Simulation summary

When N diffusion along the coincidence interface between Cu (111) and Ti (0001) (4:3 surface unit cells, twist angle 30°, in-plane strain in Ti of -0.6% and -0.6%) is calculated with RPBE (remark: the same calculation in r2SCAN missed its lab check; an idealized interface; the defect probably lies lower away from the interface), the E_m of interstitial N along [-101] is 0.29 eV and the E_m of interstitial N along [1-21] is 0.29 eV.
When N diffusion along the coincidence interface of Mo(110) with TiN(001) (coincidence-site match of 12:10 surface cells, θ = 26.2°, TiN strain -1.9%, -4.1%) is calculated with RPBE (remark: the same calculation in r2SCAN missed its lab check; an idealized interface), the E_m of interstitial N along [-111] is 1.50 eV and the E_m of interstitial N along [1-12] is 1.55 eV.